Computed values

Al5GaCo6 [Cmmm, No. 65] by HSE06 hybrid DFT -> density of states within about 0.4 eV of the Fermi level 0.269 states/eV per atom
Sr2AuGa4Ge3 [P-4m2], Ag substituting for Au, 1 in 4 by r2SCAN meta-GGA -> density of states within about 0.4 eV of the Fermi level 0.293 states/eV per atom
AlLaGe [P-6m2, No. 187], neutral carbon at an interstitial site (C_i), 24-atom cell by rev-vdW-DF2 -> density of states within about 0.4 eV of the Fermi level 0.332 states/eV per atom
PdTa4 [P-1, No. 2] by rev-vdW-DF2 -> density of states within about 0.4 eV of the Fermi level 0.859 states/eV per atom
FeRu2Nb [P4/mmm, No. 123], neutral missing ruthenium atom (v_Ru), 32-atom cell by DFT-LDA -> density of states within about 0.4 eV of the Fermi level 0.989 states/eV per atom, spin polarisation near the Fermi level -27.70 %, net spin moment of the cell 29.34 μB, largest spin moment on one atom 2.930 μB
Cu2ZrTe3 [C2/m], Br substituting for Te (next to 2 Cu and 2 Zr), 1 in 12 by HSEsol -> density of states within about 0.4 eV of the Fermi level 0.181 states/eV per atom
Ni8CoFe2Mn [P4/mmm, No. 123], neutral missing iron atom (v_Fe), 48-atom cell by GGA-PBEsol -> density of states within about 0.4 eV of the Fermi level 1.007 states/eV per atom, spin polarisation near the Fermi level -19.80 %, net spin moment of the cell 55.4 μB, largest spin moment on one atom 2.898 μB
AlMoTa2N2 [P4/nmm, No. 129], zinc-on-aluminum substitution (Zn_Al), 1 in 8 by r2SCAN+rVV10 -> density of states within about 0.4 eV of the Fermi level 0.282 states/eV per atom
Al4PtPd9 [P1, No. 1], far pair by HSE06 hybrid DFT -> density of states within about 0.4 eV of the Fermi level 0.263 states/eV per atom
Zn2RhLa6 [P-62m, No. 189], neutral zinc self-interstitial (Zn_i), 27-atom cell by TM -> density of states within about 0.4 eV of the Fermi level 1.162 states/eV per atom
Ag12InSn3 [P4/mmm] by AM05 -> density of states within about 0.4 eV of the Fermi level 0.327 states/eV per atom
CsCl-type CuPd, molybdenum-on-palladium substitution (Mo_Pd), 1 in 16 by GGA-PBEsol -> density of states within about 0.4 eV of the Fermi level 0.707 states/eV per atom, spin polarisation near the Fermi level 0.81 %
W3NbS2Se6 [Imm2, No. 44], gallium-on-tungsten substitution (Ga_W) (next to 6 Se), 1 in 6 by optB88-vdW -> density of states within about 0.4 eV of the Fermi level 0.494 states/eV per atom
NbTiBa2O6 [Fm-3m, No. 225], lead-on-titanium substitution (Pb_Ti), 1 in 4 by r2SCAN meta-GGA (remark: doubtful) -> density of states within about 0.4 eV of the Fermi level 0.132 states/eV per atom
Mo4V19ZrSi8 [I-4m2, No. 119] by r2SCAN meta-GGA -> density of states within about 0.4 eV of the Fermi level 1.007 states/eV per atom
PdPtCoV [I-4m2, No. 119] by GGA-PBEsol (remark: doubtful) -> density of states within about 0.4 eV of the Fermi level 1.045 states/eV per atom, spin polarisation near the Fermi level -37.40 %, largest spin moment on one atom 1.063 μB
GeSi3C [R-3m, No. 166], neutral carbon on the germanium site (C_Ge), 40-atom cell by GFN1-xTB (tight binding) -> density of states within about 0.4 eV of the Fermi level 0.182 states/eV per atom
SnAlSc6 [P4/mmm, No. 123], antimony-on-tin substitution (Sb_Sn), 1 in 4 by GGA-PBEsol -> density of states within about 0.4 eV of the Fermi level 1.435 states/eV per atom
Ni2Pd13 [P-1, No. 2] by GGA-PBEsol -> density of states within about 0.4 eV of the Fermi level 1.562 states/eV per atom, spin polarisation near the Fermi level -31.30 %, largest spin moment on one atom 0.980 μB
Sn4Cu3AuSr2 [C222, No. 21], calcium-on-strontium substitution (Ca_Sr), 1 in 6 by GGA-PBEsol -> density of states within about 0.4 eV of the Fermi level 0.397 states/eV per atom
Cu2Sb2S5, 2D form by HISS+SOC -> density of states within about 0.4 eV of the Fermi level 0.401 states/eV per atom
YRuCu [C2/m], Ti substituting for Y, 1 in 12 by r2SCAN meta-GGA -> density of states within about 0.4 eV of the Fermi level 0.660 states/eV per atom
Ni2Cu4Pt [P-1, No. 2] by r2SCAN meta-GGA -> density of states within about 0.4 eV of the Fermi level 0.827 states/eV per atom, energy of mixing from PtNi6 and PtCu6 in the R-3 structure 37.01 meV/atom
Co6PdFe2 [C2/m, No. 12] by GGA-PBEsol -> density of states within about 0.4 eV of the Fermi level 1.086 states/eV per atom, spin polarisation near the Fermi level -52.01 %, largest spin moment on one atom 2.648 μB
Ta3Pd2 [I4/mmm], neutral Ta vacancy (next to 2 Pd and 12 Ta), 25-atom cell by HISS -> density of states within about 0.4 eV of the Fermi level 0.542 states/eV per atom
Sc3TaNb2C6 [C2/m] by r2SCAN meta-GGA -> density of states within about 0.4 eV of the Fermi level 0.145 states/eV per atom
Sr8Cu7Pd [Amm2], close pair by r2SCAN+SOC -> density of states within about 0.4 eV of the Fermi level 0.567 states/eV per atom
T′-CuLa2O4, carbon-on-oxygen substitution (C_O) (6-fold site), 1 in 20 by HSE06 hybrid DFT (remark: doubtful: this method may have relaxed the cell to another structure than the given one) -> density of states within about 0.4 eV of the Fermi level 0.125 states/eV per atom
Al2Pd5 [P-1, No. 2] by GGA-PBEsol -> density of states within about 0.4 eV of the Fermi level 0.406 states/eV per atom
WPd9Zn2 [P4/mmm] by r2SCAN+SOC -> density of states within about 0.4 eV of the Fermi level 0.650 states/eV per atom
Ni5PdMn4 [Pmmm, No. 47] by HSE06 hybrid DFT (remark: doubtful: it relaxed to a cell whose proportions differ from the given one's by over 8%) -> density of states within about 0.4 eV of the Fermi level 0.179 states/eV per atom, spin polarisation near the Fermi level 31.84 %, largest spin moment on one atom 4.087 μB
Mo2TiSi2C5 [R3m, No. 160], tungsten-on-titanium substitution (W_Ti), 1 in 4 by GGA-PBEsol -> density of states within about 0.4 eV of the Fermi level 0.358 states/eV per atom